Computed values

Mn1 Pd12 Zr3 (P4/mmm) / r²SCAN / D(EF) 0.18 per eV per atom